Ga2BAs3 (I-4m2), (100) surface, 3.8 Å film
functional: HSE06
electron affinity χ: 3.48 eV

epsilon-tantalum nitride (P-62m), substitutional Co impurity at the Ta site (6-fold site), 1 in 18
functional: r²SCAN
cell length a: 5.206 Å
cell parameter along the c axis: 2.895 Å
volumetric strain based on volume per atom: -0.375 %

(100)-oriented TiMo6 surface (Fmmm), 7.8 Å film
functional: HSEsol
work function Φ: 3.88 eV

Nb7Mo (I4/mmm)
functional: r²SCAN
cell length a: 4.631 Å
cell parameter along the c axis: 13.18 Å
crystal density: 8.771 g/cc
average distance from each atom to its closest neighbor: 2.830 Å
min. internuclear distance: 2.822 Å

Ti2CrIr2CoGa2 (P-4m2), substitutional vanadium impurity at the Cr site, 1 in 4
functional: PBEsol+DMFT
maximum long-time d-shell magnetic moment in the paramagnetic phase: 2.493 Bohr magnetons
max. instantaneous d moment: 2.992 Bohr magnetons

(10-10)-oriented YbZnSn surface (P6_3mc), 15.9 Å film
functional: SOGGA
remark: doubtful
density of states N(E) averaged over approximately EF ± 0.2 eV: 0.425 states/eV per atom

Al7P2AsSb4 (R3m), substitutional Ge impurity at the Sb site (site 1 of 4), 1 in 16
functional: N12
remark: doubtful: it includes the strain energy of another functional's geometry
substitution energy E_sub: 0.55 eV

AgTlGeF6 (F-43m), substitutional B impurity at the Ge site, 1 in 4
functional: PBEsol
computed maximum bandgap in the neighbourhood of the Fermi energy: 3.344 eV
computed HOMO-LUMO gap: 0.000 eV

(100)-oriented RhAg2Zn5 surface (I4/mmm), 5.9 Å film
functional: r²SCAN
surface formation energy: 1.25 J m⁻²

(101)-oriented Mg5Pd4In4 surface (I4/m), 9.9 Å film
functional: PBEsol
work function Φ: 3.77 eV

BaSr2Mg2As4 (C2/m)
functional: PBEsol
heat of formation: -0.97 eV per atom

Zr5S2 (P-1)
functional: PBEsol
density of states N(E) averaged over approximately EF ± 0.4 eV: 0.732 states/eV per atom